Calculated properties

Formula, Symmetry, Method, Result
Y3Ni2Au2, P-1, MACE-MPA-0 (machine-learned potential), average volume per atom 21.5 Å3/atom
La2Rh3ZnSi4, P-4m2, optB88-vdW, density of electronic states g(E) within roughly 0.4 eV on either side of the Fermi level 0.626 states/eV per atom